When RuCoGa2 intermetallic (space group No. 123) is calculated with r2SCAN meta-GGA, the formation energy is -0.27 eV atom⁻¹.

When Fe2CoMn2Ni intermetallic (space group No. 99) is calculated with r2SCAN meta-GGA, the formation energy is 0.06 eV atom⁻¹.